| compound | case | method | remark | result |
|---|---|---|---|---|
| Ru(0001)-(1×1)-H with H in fcc sites | reaction Ru(tmm)(CO)3 → C7H5O3Ru* + H* (by C-H scission; Ru(tmm)(CO)3 = tricarbonyl(trimethylenemethane)ruthenium), surface cell area 1.01 nm² | rev-vdW-DF2//r2SCAN+rVV10 | r2SCAN+rVV10 missed its lab check on barriers | Ea from the adsorbed state 1.96 eV; ETS − E(separated reactants) 1.55 eV |
| dried a-SiO2 with strained, exposed Si sites and 1.4 free OH/nm² | reaction C6H6N* + H2 → aniline + H* at a full inhibitor layer of aniline (bound by aniline → C6H6N* + H*; 1.4 per nm²), 1.45 nm² supercell, gas pressure 10 Pa | transition-state theory on r2SCAN+rVV10 | this method missed its lab check on layers' densities and losses; a higher saddle may lie on the way; a lower path may exist; one patch of a glass that a learned potential made; the slab has a lower form | log10(r_net / s⁻¹) per site at 150 °C, competing reactions neglected -24.8; log10(r_net / s⁻¹) per site at 250 °C, competing reactions neglected -19.5; log10(r_net / s⁻¹) per site at 350 °C, competing reactions neglected -16.0; log10(r_net / s⁻¹) per site at 450 °C, competing reactions neglected -13.4 |